DFT results

Crystal & Case & Theory & a_iso(¹⁴N) [MHz] & ¹⁴N anisotropic hyperfine constant b (A∥ = a + 2b) [MHz] & ¹⁴N quadrupole coupling constant e²qQ/h [MHz] & EFG asymmetry (Vxx − Vyy)/Vzz & Integrated spin magnetization in the atom's Voronoi volume [electrons] & s-projected spin magnetization within the atom's PAW sphere [electrons] \\
\hline
periclase (MgO) & N–vacancy defect pair (NO–VMg), charge -1, spin 1, about C2v symmetry, nucleus: N with 5 Mg at 2.19 to 2.24 Å, part of the defect and with the most spin & HSE06 hybrid DFT & 13.7 & -19.8 & -7.39 & 0.04 & 1.638 & 0.032 \\